InGaZnO4 [P2/m, no. 10], tin–fluorine complex (Sn_Ga–F_i), no cation disorder, net spin moment per supercell 1 μB in charge state +1 and 0 μB in charge state 0 / HISS (remark: one vibration describes it poorly; such values missed their lab check) / effective mode energy in charge state +1, one-dimensional +1/0 configuration coordinate: 22 meV / HR factor, q = 0, starting at the q = +1 geometry: 69 / effective mode energy in charge state 0, one-dimensional +1/0 configuration coordinate: 27 meV / luminescence band width at 0 K for capture of an electron by the defect with charge +1: 0.57 eV